Crystal & Space group & Functional & Result \\
\hline
Ca$_{2}$ZnAsN & P2$_{1}$/m & DFT (r2SCAN) & elastic constant C$_{44}$ 36.8 GPa; elastic constant C$_{55}$ 34.0 GPa; elastic constant C$_{66}$ 49.4 GPa; elastic constant C$_{15}$ 6.9 GPa; elastic constant C$_{25}$ 4.8 GPa; elastic constant C$_{35}$ 7.0 GPa \\
TmCuGe & P63/mmc & DFT (r2SCAN) & elastic constant C$_{11}$ 222 GPa; elastic constant C$_{12}$ 71.2 GPa; elastic constant C$_{13}$ 62.8 GPa; elastic constant C$_{33}$ 119 GPa; elastic constant C$_{44}$ 63.6 GPa \\
Ca$_{3}$Pd$_{2}$Zn$_{4}$ & C2/m & DFT (r2SCAN) & elastic constant C$_{46}$ -1.1 GPa \\
MgBeS$_{2}$ & Cm & DFT (r2SCAN) & elastic constant C$_{11}$ 137 GPa; elastic constant C$_{12}$ 32.6 GPa; elastic constant C$_{13}$ 56.9 GPa; elastic constant C$_{22}$ 129 GPa; elastic constant C$_{23}$ 50.6 GPa; elastic constant C$_{33}$ 132 GPa \\
Ti$_{2}$VPtC & P4/mmm & DFT (r2SCAN) & elastic constant C$_{11}$ 396 GPa; elastic constant C$_{12}$ 97.6 GPa; elastic constant C$_{13}$ 105 GPa; elastic constant C$_{33}$ 417 GPa; elastic constant C$_{44}$ 75.3 GPa; elastic constant C$_{66}$ 118 GPa \\
MoCoIr2 & Cmcm & DFT (r2SCAN) & elastic constant C$_{44}$ 125 GPa; elastic constant C$_{55}$ 135 GPa; elastic constant C$_{66}$ 137 GPa \\
Au$_{2}$InSb & Pm & DFT (r2SCAN) & elastic constant C$_{11}$ 107 GPa; elastic constant C$_{12}$ 82.1 GPa; elastic constant C$_{13}$ 57.0 GPa; elastic constant C$_{22}$ 93.8 GPa; elastic constant C$_{23}$ 57.6 GPa; elastic constant C$_{33}$ 138 GPa \\
Ca$_{2}$Mg$_{3}$Pt$_{2}$Ga & Cm & DFT (r2SCAN) & elastic constant C$_{46}$ 4.7 GPa \\
Sr$_{3}$AsP & P2$_{1}$/c & r²SCAN+rVV10 & elastic constant C$_{46}$ 2.8 GPa \\
CaPt2SnSi & P4/nmm & DFT (r2SCAN) & elastic constant C$_{11}$ 170 GPa; elastic constant C$_{12}$ 67.6 GPa; elastic constant C$_{13}$ 108 GPa; elastic constant C$_{33}$ 180 GPa; elastic constant C$_{44}$ 38.7 GPa; elastic constant C$_{66}$ 23.6 GPa \\
DyNiIn$_{2}$ & Cmcm & DFT (r2SCAN) & elastic constant C$_{11}$ 143 GPa; elastic constant C$_{12}$ 57.0 GPa; elastic constant C$_{13}$ 89.3 GPa; elastic constant C$_{22}$ 141 GPa; elastic constant C$_{23}$ 55.6 GPa; elastic constant C$_{33}$ 133 GPa \\
double perovskite CaMnTi$_{2}$O$_{6}$ & P4$_{2}$mc & r²SCAN+U & elastic constant C$_{11}$ 356 GPa; elastic constant C$_{12}$ 117 GPa; elastic constant C$_{13}$ 119 GPa; elastic constant C$_{33}$ 265 GPa; elastic constant C$_{44}$ 103 GPa; elastic constant C$_{66}$ 108 GPa \\
Y$_{4}$RuAu & C2/c & DFT (r2SCAN) & elastic constant C$_{46}$ 0.8 GPa \\
V$_{4}$Mo$_{2}$Ru$_{3}$ & P-3m1 & DFT (r2SCAN) & elastic constant C$_{11}$ 384 GPa; elastic constant C$_{12}$ 211 GPa; elastic constant C$_{13}$ 191 GPa; elastic constant C$_{33}$ 385 GPa; elastic constant C$_{44}$ 114 GPa; elastic constant C$_{14}$ 1.1 GPa \\
manganese orthotellurate & R-3 & r²SCAN+U & elastic constant C$_{15}$ 16.0 GPa \\
niobium-germanium & P4$_{2}$/n & DFT (r2SCAN) & elastic constant C$_{16}$ 6.5 GPa \\